Computed values

Task: estimate the r²SCAN, with independent particles result for YAu$_3$Ga$_2$ in Pnma, #62.
Answer: k$_{film}$(365 nm) 3.01 and Re(ñ) of the film at 365 nm 2.11

Q: What does r²SCAN with the gap of HSE06, with independent particles give for Sn2Te5 in C2/m?
A: The k$_{film}$(365 nm) is 3.13 and the Re(ñ) of the film at 365 nm is 2.68.

Q: What does r²SCAN, with independent particles give for Zr2SnN in P63/mmc?
A: The k$_{film}$(365 nm) is 2.56 and the Re(ñ) of the film at 365 nm is 2.13.

Q: What does r²SCAN, with independent particles give for La2Te5 in Cmcm?
A: The k$_{film}$(365 nm) is 1.52 and the Re(ñ) of the film at 365 nm is 2.89.